Computed values

* hydroxylated (-111) surface of monoclinic ZrO2, with 4.5 bridging OH groups per nm², reaction O-H* + Zr(NMe2)4 → O-Zr(NMe2)3* + HNMe2 (Zr(NMe2)4 = tetrakis(dimethylamido)zirconium), supercell area of 1.33 nm²: r²SCAN+rVV10 bond distance of the new Zr-O bond in the final state 2.20 Å